Formula & Space group & Case & Theory & Remark & Result \\
\hline
V_O near the interface of SiO$_{2}$ on Si$_{0.75}$Ge$_{0.25}$(001), Si$_{0.75}$Ge$_{0.25}$ lattice-matched in plane to Si & - & 5.7 Å into the amorphous SiO2 from interface 1, total charge 0, reaction: Si-Si + HCl → Si-Cl + H-Si & RPBE + transition-state theory with a kT/h prefactor & one path at one site in one model; an end point may not be fully relaxed; may include a change elsewhere in the stack; more than one step, with one saddle converged; the reactants have a lower arrangement; not checked against measurements & log10 of the zero-point-energy-corrected forward reaction frequency in Hz (s⁻¹) at 125 °C -5.0; log10 of the zero-point-energy-corrected forward reaction frequency in Hz (s⁻¹) at 400 °C 2.5 \\
rutile TiO$_{2}$ & - & silver substituting for titanium (AgTi), charge -2, spin 1/2, about C2h symmetry, nucleus: Ti with 6 O at 1.85 to 2.00 Å, 3.58 Å from the atom with the most spin, mean of 4 alike & PBEsol on HSE06 geometries & hardly checked against measurements for such a metal & ⁴⁷Ti isotropic hyperfine coupling constant 0.44 MHz; ⁴⁷Ti anisotropic hyperfine coupling b (A∥ = a + 2b) -0.23 MHz \\
InGaZnO$_{4}$ (R3m) containing 3.1×10²¹ cm⁻³ of Sb_Zn defects (25% of Zn sites) & - & crystal whose Ga and Zn sit in distinct layers, charge-neutral dopants in a periodic supercell, lattice of the undoped host from r2SCAN, local symmetry 1, spin-orbit omitted & LAK on r2SCAN geometries & not checked against measurements; the host is distorted throughout the cell; another form is close in energy, and other methods may prefer it; the valence band edge is ill-defined & mean energy of the Sb p level in the conduction band above the valence band edge 4.50 eV; bottom of the Sb p level in the conduction band (above the valence band edge) 4.01 eV; Sb p level top in the CB, measured from the VBM 4.92 eV; percentage filling of the Sb-p level within the conduction band 0.0 %; share on Sb of the Sb p level in the conduction band 41 % \\
Al$_{2}$SiO$_{5}$ in non-crystalline form & - & reaction Si-O + HCl → Si-Cl + H-O of one molecule with one Si-O bond, single site picked for low TS energy, d(Si–O) = 1.57 Å, attacked Si coordination 4 O, leaving O coordination 1 Si + 1 Al, ∠Si–O–Al = 134° & PBE0-D3(BJ) on r2SCAN+rVV10 geometries & the same calculation in r2SCAN+rVV10 missed its lab check on reaction energies; a learned potential made the glass; other bonds change too; the search is unsure in glasses with a metal; the attacked bond doesn't fully break; includes a lasting rearrangement of the glass & reaction energy relative to the gas-phase molecule and the pristine glass (negative = exothermic) 0.16 eV \\
initially clean GaN(10$\bar{1}$0) with 1.0 adsorbed HBr molecules per nm² & - & 0.99 nm^2 surface supercell & r2SCAN+rVV10 & from a provisional projection & ICOHP(Br-Ga), mean for added Br bonded to 1 Ga -6.51 eV; avg. Br-Ga bond order from ICOBI, added Br on 1 Ga 0.90 \\
the reaction cyclo[C(CHC)CCCHCH]* → cyclo[CCCCHCH]* + CHC* on Ru(10-15) precovered with 8.9 O per nm² & - & 1.35 nm² cell & rev-vdW-DF2 & the layer rearranges into a higher form than its reference, and a lower one may exist; the search may have missed a lower arrangement of the layer & d(C–C) at the saddle point for the bond being cleaved 2.06 Å; imaginary frequency of the transition state (magnitude, rigid slab) 475 cm-1; Bader charge on the adsorbate in the transition state (net) -1.28 e; ZPE difference between transition state and initial state -0.10 eV \\
HfZrO4 & Pc & Mg on Hf's site next to a vacancy of O, on the O site with 2 Hf + 1 Zr neighbours at a mean 2.11 Å, net spin 0 μB at charge +2 and 1 μB at charge +1 & DFT-r2SCAN & one charge is never the lowest (negative U); one vibration describes it poorly; from an extrapolated curve; such values missed their lab check & Huang–Rhys factor S for relaxation in charge state +2 from the geometry of charge state +1 36; Huang–Rhys factor S for relaxation in charge state +1 from the geometry of charge state +2 150 \\
rearranged form of fluorinated monoclinic HfO2(-111), with F, then modified (O replaced by 2 F: 1.5 per nm²) & - & recoil ejection of HfF5 from the surface, 13.84 eV recoil along the outward surface normal applied to HfF$_{5}$ as a unit, bridging ligands included, 2 Hf-O, 1 Hf-F and 5 F-Hf surface bonds, Hf 3.77 Å beneath the topmost atom, 1.31 nm² supercell, T = 0 K, single MD trajectory, fragment taken as the kicked atoms with any ligands carried along, less any that detached & r2SCAN molecular dynamics & may be off, as the trajectory didn't conserve energy well & surface-normal kinetic energy of the escaping fragment at 166.11 fs 2.86 eV; surface-normal kinetic energy of the escaping fragment at 195.79 fs 2.60 eV; surface-normal kinetic energy of the escaping fragment at 231.21 fs 1.90 eV; surface-normal kinetic energy of the escaping fragment at 278.42 fs 1.39 eV; surface-normal kinetic energy of the escaping fragment at 327.51 fs 1.25 eV \\
dimerized Si(100) (2×1) with a monolayer of F, one on each dimer atom & - & F atom (bonded to Si of the surface; one of 3 alike) of reacted ClF3 (split into Cl (on Si) and 3 × F (on Si)), areal coverage of 0.85 per square nanometer & HSE06 ΔSCF on r2SCAN+rVV10 geometries & not checked against measurements; other products may be lower & F 1s CLS relative to gas-phase ClF$_{3}$ (F bonded to Cl, averaged over 3 atoms) -0.82 eV \\
a-Ga-Zn-O (cation ratio Ga:Zn = 1:1) & - & O atom (bonded to 1 Ga and 3 Zn; 3.34 Å from the defect) at an O vacancy holding one H (charge -1; as H on metal; the missing O was bonded to 2 Ga and 1 Zn; nearest metals Zn at 1.7 Å, Ga at 1.9 Å, Zn at 2.5 Å, Zn at 3.0 Å and Ga at 3.1 Å) & HSE06 on r2SCAN geometries & such values missed their lab check; a learned potential made the glass; metals trap two of the electrons; includes a lasting rearrangement of the glass; the sign means little, as η is near 1 & NQCC C_Q for ¹⁷O -0.90 MHz \\
fcc-Ir bicrystal with interstitial O at the asymmetric Σ27 (1 $\bar{4}$ 1)/($\bar{1}$1 $\bar{4}$ 5) interface, 35.4° misorientation & - & site ranked 2 of 123 by stability with a machine-learned interatomic potential (1 = most stable), 1.06 solute atoms/nm² & DFT-r2SCAN & not checked against measurements; the solute changed the boundary's structure & solute energy relative to that at its most favourable site in bulk Ir (negative values indicate a segregation tendency) -2.52 eV \\
BAs (F-43m) with Be on 1.56% of the B sites (5.7×10²⁰ cm⁻³) & - & periodic array of neutral dopants, at the undoped r2SCAN lattice, no spin-orbit coupling & TASK on r2SCAN geometries & not checked against measurements & doping-induced valence band edge shift (aligned at the host cores) 0.084 eV; band-unfolding weight of the VBM state 97 %; Be contribution to the valence band maximum 1.3 %; CBM shift upon doping, with host-core alignment 0.041 eV; retained spectral weight at the conduction band minimum (CBM) 99 %; Be share of the CB edge 0.3 % \\
a (110) superlattice of perovskite SrTiO3 and CaTiO3 & - & 2 and 2 cation planes in turn, stress-free, space group P-1, pseudocubic axes a ≤ b, single domain at 0 K and fixed strain & DFT (LDA) & the same calculation in r2SCAN+rVV10 missed its lab check; omits the quantum motion that keeps real SrTiO3 non-polar & ε$_{r}$ (E ⊥ layers, between ±1 MV/cm) 178; polarization change ΔP$_{⊥}$ under 1 MV/cm applied normal to the layers 15.65 μC cm⁻²; stored energy density at an out-of-plane field of 1 MV/cm 6.63 J/cm³ \\
CaF$_{2}$ & Fm$\bar{3}$m, no. 225 & hydrogen–yttrium complex (H$_{i}$–Y$_{Ca}$), lowest formation energy configuration for each q & DFT-r2SCAN & not checked against measurements & relaxation volume ΔV$_{rel}$ of the 0 charge state 3.0 Å³; min. slope of formation energy vs. (001) biaxial tensile strain across orientational variants of the defect, charge 0 -39 meV/%; (dE_f/dε_∥)_max over orientations, (001) biaxial strain, tension positive, q = 0 -16 meV/%; strain sensitivity of the defect formation energy under [110] uniaxial tensile stress, signed minimum over orientations (q = 0) -10 meV/%; highest slope of formation energy vs. tensile strain among defect orientations, uniaxial stress along [110], charge 0 -4 meV/% \\
Ge(111), with one H on each top Ge atom & - & etch step (*Ge)GeBr3 → *GeBr + GeBr2(g) (GeBr2 leaving), 1.25 nm² cell & r2SCAN+rVV10 & - & change in the slab's outward dipole per simulation cell on going from the unreacted surface to the saddle point -0.28 e Å; Hirshfeld charge at the saddle point on the Br atom taking part in the reaction -0.08 e; Δμ per cell along the outward normal (final minus initial surface, any gaseous product removed) 0.20 e Å \\
amorphous InGaZnO$_{4}$ with 6.9 OH/nm² & - & band of the bend of OH bonded to Ga and In (the 4th highest in wavenumber of 4 such; one mode per cell) at the reacting site before the step O-H* + MoO2Cl2 → O-MoO2Cl* + HCl, supercell cross-section 1.2 nm² & r2SCAN+rVV10 & such values missed their lab check in r2SCAN+rVV10; one small patch, and a learned potential made the glass; less sure, as it couples to atoms that were held & harmonic vibrational frequency 392 cm-1; harmonic freq. (deuterated, H → D) 316 cm-1 \\